formula & space group & functional & result \\
\hline
SrYCu2O5 & P4/mmm & r2SCAN meta-GGA & Pugh's ductility index (B/G) 2.26; speed of longitudinal sound waves 6.29 km/s; speed of sound (transverse waves) 3.32 km/s; average sound velocity 3.71 km/s; Debye characteristic temperature 484 K; κ_L,min 1.4 W m-1 K-1 \\
MgAg7Zn4 & P-1 & r2SCAN meta-GGA & stiffness matrix element C44 21.7 GPa; stiffness matrix element C55 37.1 GPa; stiffness matrix element C66 30.5 GPa; stiffness matrix element C14 -1.8 GPa; stiffness matrix element C15 13.7 GPa; stiffness matrix element C16 5.1 GPa \\